Crystal & Symmetry & Case & Method & Remark & Result \\
\hline
gaseous AlH2(NH3) & - & name: amminedihydridoaluminium & binary-encounter-Bethe (BEB) theory on Hartree-Fock orbitals with an ωB97M-V threshold & not checked against measurements & peak electron-impact total ionization cross section (TICS) 7.96 Å²; energy of the electron-impact ionisation cross-section maximum 54 eV \\
self-trapped-hole peroxide state (q = +2) in a-In-Ga-Zn-O with In:Ga:Zn = 3:2:1 & - & on atoms up to a few Å from a valence-band-edge O atom initially bound to Zn at 1.90 Å and to In at 2.08 and 2.10 Å & DD-PBE0 & a learned potential made the glass; not checked against measurements, and a related check on crystals missed; a single hole may be bound too weakly; one site in one model & effective two-electron correlation energy (U_eff) -0.56 eV \\
interstitial Mg in amorphous Al₂SiO₅ & - & charge state +2, E_F at midgap, averaged over the lowest-energy site of each cell & r2SCAN+rVV10 on r2SCAN geometries & not checked against measurements; a learned potential made the glass & solution energy relative to bulk Mg -2.39 eV; solution energy with a gas-phase Mg atom as reference -4.21 eV \\
C dangling bond (backed by three Si) with added SH near the interface of SiO2 on the polar faces of 4H-SiC & - & interface 2 (SiO₂ on the carbon face, (0001̄), of 4H-SiC), 0.9 Å into the 4H-SiC & HSE06 & one site in one model; shallow levels aren't counted; a lower structure may be missing & lowest-formation-energy charge state with the Fermi level at the valence band edge of 4H-SiC 1 e; most stable charge state when E_F lies at the CBM of 4H-SiC 0.00 e \\
the gas-phase dissociative ionization e⁻ + InMe3(C2H4) → InMe2(C2H4) + CH3⁺ + 2 e⁻ & - & - & B2GP-PLYP-D3(BJ)//ωB97X-D3(BJ) & not checked against measurements & E_th (thermochemical, 0 K) 12.42 eV \\
Ga–O bond cleavage in Ga(OH)₂(H₂O)-OGa(OH)₂(H₂O) (a cluster model of Ga₂O₃) by H₃PO₄ in aqueous solution & - & 3 additional explicit water molecules, 1 M etchant, pathway in which the metal first binds the incoming group & PBE0-D3(BJ)/SMD//B3LYP-D4 & this method missed its lab check; includes the metal's uptake of water; the metal may hold too few waters; forms with a further bridge, which can be much lower, were left out & complexation free energy at 25 °C (reactant complex minus separated reactants) -18.8 kJ mol⁻¹; activation free energy from the separated reactants to the first transition state (Ga–O bond formation) at 25 °C -1.5 kJ mol⁻¹; relative free energy of the pre-cleavage intermediate carrying a new non-aqua ligand on the metal (25 °C, sum of isolated reactants set to zero) -45.6 kJ mol⁻¹; Gibbs energy of the Ga–O cleavage transition state (TS2) at 25 °C measured from the reactants at infinite separation -17.8 kJ mol⁻¹; Gibbs free energy of the product complex relative to the separated reactants at 25 °C -37.4 kJ mol⁻¹ \\
Ru(0001)/amorphous HfO₂/Ru(0001) stack & - & O atom (bonded to 3 Hf at 2.01 to 2.14 Å; 5.0 Å into the amorphous HfO2 from the electrode's outer plane) in a stack & r2SCAN & one small model of the interface; the stack has a lower, rebuilt form & ground-state atoms-in-molecules (AIM) charge on O -1.33 e; number of electrons gained by the core-ionized atom in bands within ~1 eV of E_F 0.00 \\
atomic nitrogen on chlorine-terminated silicon (100) (2×1) with one chlorine per dimer atom & - & areal density of adsorbates: 0.85 nm⁻² & r2SCAN+rVV10 & the gap nearly closes, so it's sensitive to the cell and method; a bond of the surface opens & surface distortion energy 1.23 eV; interaction energy of the deformed adsorbate and surface -6.02 eV; E_ads,nl (nonlocal dispersion part of the adsorption energy) -0.12 eV; ΔZPE of adsorption 0.10 eV; maximum harmonic frequency of the adsorbate 1178 1/cm \\
PTa & I4₁md & isolated [110] nanowire with a diameter of 0.92 nm, made, 20-atom Ta₁₀P₁₀ repeat unit, axial transport at 300 K & r2SCAN & not checked against measurements & Sharvin conductance 3.18 G₀; ballistic conductance per unit cross-sectional area 0.368 ×10¹⁵ S/m²; ratio of ballistic conductance per cross-sectional area to that of the bulk 6.82; relative conductivity σ/σ_bulk (constant-τ approximation, same τ for both) 5.60 \\
O_i in a-In-Ga-O (In:Ga = 2:1) & - & where the defect of charge 0 is a peroxide species, each O coordinated to Ga and In, the first at 1.88 and 2.39 Å, the second at 1.90 and 2.23 Å, respectively & HSE06 (relaxed in HSE06) & a learned potential made the glass; not checked against measurements, and a related check on crystals missed; one site in one model & E(-2/0) - E_VBM 1.42 eV \\
CH₃NHCH₂C* → CH₃NHCHC* + H* on Ni(111) & - & - & harmonic transition-state theory on RPBE//rev-vdW-DF2 & - & lg(k_fwd/s⁻¹) at 200 °C 5.3; lg(k_fwd/s⁻¹) at 300 °C 6.7; lg(k_fwd/s⁻¹) at 400 °C 7.6; lg(k_rev/s⁻¹) at 300 °C, site-normalised, unit coverages 5.9 \\
amorphous SiO2 of low density & - & one CH4 molecule, at one cell's bottleneck, in a ring of 8 Si and 8 O atoms, centred 2.62 Å from the nearest atom of the undisturbed glass, closest contact H to O 2.31 Å, at the transition state & r2SCAN+rVV10 & the glass is a bond-switching model & Bader charge q_mol of the molecule 0.01 e; longest intramolecular bond length 1.092 angstrom; largest shift in position of a host atom 0.22 angstrom; glass strain energy 0.10 eV \\
OZn & - & pair made of a zinc vacancy defect and substitutional copper on the zinc site, charge -2, spin 1/2, about Cs symmetry, nucleus: Zn with 4 O at 1.88 to 2.01 Å, 3.16 Å from the atom with the most spin, mean of 2 alike & PBEsol on HSE06 geometries & - & quadrupole coupling constant of ⁶⁷Zn -15.3 MHz; spin density integrated over the atom's Voronoi cell 0.005 electrons \\
amorphous InGaZnO4 (cooled at 270 K/ps) & - & metal atom (of those within 4 Å) whose 1s level changes most at an O vacancy (charge +2) & LAK on r2SCAN geometries & such values missed their lab check; a learned potential made the glass; most sites include a lasting rearrangement of the glass & average magnitude of C_Q(⁶⁷Zn) over 11 such Zn sites 41.1 MHz; unsigned ⁶⁷Zn QCC (C_Q), min. over 11 Zn sites 15.3 MHz; maximum magnitude of the ⁶⁷Zn quadrupolar coupling constant C_Q over 11 sites where that atom is Zn 60.7 MHz; spread (1 s.d.) in the absolute value of the nuclear quadrupole coupling constant C_Q of ⁶⁷Zn among 11 sites where the atom is zinc 13.3 MHz; size of the quadrupole coupling C_Q of ⁶⁷Zn (mean over the 5 sites where it's bonded to 3 O) 52.1 MHz; size of the quadrupole coupling C_Q of ⁶⁷Zn (mean over the 6 sites where it's bonded to 4 O) 32.0 MHz \\
the aqueous cleavage of the Si-O bond of Si(OH)3-OAl(OH)3⁻ (a cluster model of a silicate of Al) by HF with H3O⁺ & - & 3 further explicit waters, etchant at 1 mol/L, its parts already together, associative path & LC-ωPBE-D3(BJ)/SMD//B3LYP-D4 & this method missed its lab check; the change with temperature is unreliable; the metal has fewer neighbors than in many solids, so may react far more easily than its film; the metal may hold too few waters; forms with a further bridge, which can be much lower, were left out & log10 of the per-bond transition state theory rate in s⁻¹ at 80 °C with 1 M preformed etchant complex 4.3 \\
gaseous WF5⁻ & - & triplet, anion of: tungsten pentafluoride & ωB97M-V//ωB97X-D3(BJ) & the singlet is spin-contaminated, so the true gap is probably about twice this & electronic energy of the singlet state with respect to the triplet state 0.24 eV \\
baddeleyite (O₂Zr) & - & substitutional sulfur on the oxygen site, O site with 3 Zr ligands, mean bond length 2.09 Å, net spin moment 0 μB when the charge is +6 and 1 μB when it is +5, metastable geometry at charge +5 & DD-r2SCAN & it has rearranged away from the named sites; one charge is never the lowest (negative U); an unsure charge correction; such values missed their lab check & optical ionization energy (vertical) for electron detrapping from charge +5 2.58 eV \\
Zr–I pair (neutral atoms, isolated) & - & spin-polarized (unrestricted), lowest state found & scalar-relativistic r2SCAN & - & net number of unpaired spins at a separation of 0.35 Å 3; net number of unpaired spins at a separation of 0.4 Å 1; net number of unpaired spins at a separation of 0.45 Å 1; net number of unpaired spins at a separation of 0.5 Å 5; net number of unpaired spins at a separation of 0.6 Å 1; net number of unpaired spins at a separation of 0.7 Å 1 \\
clean GaAs(110) surface & - & reaction Mg(C5H5)2(g) → MgC5H5* + C5H5* (dissociative adsorption; MgC5H5 goes to the Ga atom and C5H5 to the As atom) at two top atoms that surface each other across a trough (bare Ga and bare As), periodic surface cell, 1.35 nm² & rev-vdW-DF2//r2SCAN+rVV10 & not checked against measurements & adsorption energy before reaction (negative if bound) -0.75 eV; overall reaction energy, from the separated reactants to the product 0.81 eV \\
bare (100) face of TiC & - & MoCl5 adsorbed, simulation cell cross-section 1.21 nm² & optB88-vdW//r2SCAN+rVV10 & not checked against measurements & ΔE_ads for the molecularly adsorbed state (negative = stable) -4.14 eV \\
Nb4N3 & I4/mmm & dissolved W, rich limits set by the pure elements or spontaneous vacancies, ignoring other compounds & optB86b-vdW on r2SCAN geometries & not checked against measurements; this route is in doubt & activation energy for interstitial diffusion at equilibrium under Nb-rich conditions, referenced to the most stable site 9.14 eV; activation energy for interstitial diffusion at equilibrium under N-rich conditions, referenced to the most stable site 11.15 eV \\
clean Cu(100) & - & ordered monolayer of the thiol C18H38S (R-SH → RS* + ½ H2, R = octadecyl), areal density 3.94 nm⁻², 1-molecule supercell & BEEF-vdW on rev-vdW-DF2 geometries & this kind of calculation missed its lab check; without the metal adatoms that real thiolates bind; such changes were mostly too negative & work function shift relative to the uncoated surface -1.37 eV \\
antipolar orthorhombic (Pbca) HfO2 with Gd on 6.25% of the cation sites and compensating vacancies on 1.56% of the O sites & - & stress-free, one quasi-random Hf30Gd2O63 cell & r2SCAN+rVV10 & - & mean Gd charge state from Bader partitioning, positive for electron loss 2.21 e; mean Hf charge state from Bader partitioning, positive for electron loss 2.73 e; mean O charge state from Bader partitioning, positive for electron loss -1.37 e \\
Ti(NH₂)(HI)I₂* dissociation into Ti(NH₂)I₂* and HI* on the N/Ti-terminated TiN(100) surface & - & - & optB88-vdW//rev-vdW-DF2 & this method puts whole depositions too far uphill; a bond is so stretched that an adsorbate may be little more than its pieces & energy of reaction with all species adsorbed separately 0.12 eV \\